Simulation summary

diffusion of the interstitial C along the Σ7 (321)[-111] symmetric tilt grain boundary in CsCl-type NiAl was studied in RPBE (remark: not checked against measurements), where its segregation energy from the same defect in bulk NiAl (negative if bound) equals -1.46 eV.